AsGaIn₅N₅ [Cm], +2% biaxial strain parallel to (001) by DFT (r2SCAN) => a 13.74 Å, cell parameter along the b axis 3.649 Å, unit-cell edge length c 8.404 Å, volumetric mass density 6.461 g cm⁻³, mean nearest-neighbor separation 2.170 Å, min. Ga–1NN distance 2.020 Å
CdI₃ [C2], +0.8% biaxial strain parallel to (100) by DFT (r2SCAN) => a 13.12 Å, cell parameter along the b axis 6.986 Å, unit-cell edge length c 9.388 Å, volumetric mass density 4.431 g cm⁻³, mean nearest-neighbor separation 2.837 Å, min. I–1NN distance 2.819 Å
AsHf₆Sb₂ [P-62m] by DFT (r2SCAN) => a 7.513 Å, unit-cell edge length c 3.839 Å, volumetric mass density 12.29 g cm⁻³, mean nearest-neighbor separation 2.810 Å
ordered Ga₀.₄Al₀.₆P [Cm], uniaxial strain ∥ [100]: -1.5% by DFT (r2SCAN) => a 12.62 Å, cell parameter along the b axis 3.873 Å, unit-cell edge length c 9.450 Å, volumetric mass density 3.084 g cm⁻³, mean nearest-neighbor separation 2.348 Å, min. Al–1NN distance 2.347 Å
cobalt arsenic sulfide (CoAsS) [Pmn2₁] by DFT (r2SCAN) => a 3.464 Å, cell parameter along the b axis 4.582 Å, unit-cell edge length c 5.544 Å, volumetric mass density 6.262 g cm⁻³, mean nearest-neighbor separation 2.268 Å [experiment: CoAsS (cobaltite, Pca21): density = 6.3 g/cm³]
PbMg2Se2Te [Immm], +1.5% uniaxial strain along [001] by hybrid DFT (HSE06) => a 4.043 Å, cell parameter along the b axis 6.104 Å, unit-cell edge length c 12.60 Å, volumetric mass density 5.783 g cm⁻³, mean nearest-neighbor separation 2.789 Å, min. Mg–1NN distance 2.664 Å
AuMg₃Rh₄ [I4₁/amd] by DFT (r2SCAN) => a 6.230 Å, unit-cell edge length c 12.30 Å, volumetric mass density 9.482 g cm⁻³, mean nearest-neighbor separation 2.662 Å, min. Au–1NN distance 2.732 Å, maximum distance from Au to its first-shell neighbors 3.117 Å
Co5NiGe4 [Pm] by DFT (PBEsol) => a 4.817 Å, cell parameter along the b axis 3.868 Å, unit-cell edge length c 6.691 Å, volumetric mass density 8.576 g cm⁻³, mean nearest-neighbor separation 2.314 Å, angle between the a and c axes of the conventional cell 90.05 deg
AsNiO₆Pb₂ [I4/mmm] by PBE+U => a 5.558 Å, unit-cell edge length c 7.846 Å
Lu₂SSe₂ [Immm], uniaxial strain ∥ [001]: +2% by DFT (r2SCAN) => a 3.879 Å, cell parameter along the b axis 5.550 Å, unit-cell edge length c 12.26 Å, volumetric mass density 6.795 g cm⁻³, mean nearest-neighbor separation 2.745 Å, min. Lu–1NN distance 2.716 Å
Ru₃Si₂Zn [P4/mmm], 6 GPa by DFT (r2SCAN) => a 2.896 Å, unit-cell edge length c 8.894 Å, volumetric mass density 9.452 g cm⁻³, mean nearest-neighbor separation 2.482 Å, min. Zn–1NN distance 2.620 Å, maximum distance from Zn to its first-shell neighbors 2.947 Å
ordered In₀.₂₅Al₀.₇₅P [Amm2], -1% biaxial strain parallel to (100) by DFT (PBEsol) => a 3.967 Å, cell parameter along the b axis 7.801 Å, unit-cell edge length c 11.02 Å, volumetric mass density 3.113 g cm⁻³, mean nearest-neighbor separation 2.372 Å, min. P–1NN distance 2.334 Å